DFT results

crystal	case	method	remark	d(C–H) [angstrom]	z coordinate relative to the highest non-hydrogen atom of the slab without adsorbate [angstrom]
amorphous Al2O3 with 7.2 OH groups/nm²	C atom (bonded to 3 H and Si; C-Si 1.88 Å; one of 2 alike) of intact adsorbed trimethyl(pyrrolidino)silane, coverage 0.90 per nm²	r2SCAN+rVV10	one small patch, and a learned potential made the glass; the surface is metastable, as it has a lower form; a bond of the surface opens	1.09	2.9